Calculated properties

- β-Ga2O3 (C2/m), Tc on Ga's site, charge +2, spin 1, on the Ga site with 6 O at a mean 2.00 Å, about C1 symmetry, nucleus: Ga with 6 O at 1.91 to 2.16 Å, 3.13 Å from the atom with the most spin: HSE (remark: the isotropic part lacks core polarization) ⁶⁹Ga A-tensor eigenvalue of least magnitude 42.0 MHz, intermediate-magnitude principal value of the ⁶⁹Ga hyperfine tensor 42.2 MHz, principal value of A(⁶⁹Ga) with the greatest magnitude 48.4 MHz
- zinc-blende GaP, Te_P–H_i, charge +1, spin 1/2, about Cs symmetry, nucleus: Ga with 3 P at 2.32 to 2.36 Å, 1 H at 2.61 Å and 1 Te at 2.66 Å, 3.69 Å from the atom with the most spin: HSE (remark: this charge is never the stable one; the isotropic part lacks core polarization) ⁶⁹Ga A-tensor eigenvalue of least magnitude 313 MHz, intermediate-magnitude principal value of the ⁶⁹Ga hyperfine tensor 313 MHz, principal value of A(⁶⁹Ga) with the greatest magnitude 346 MHz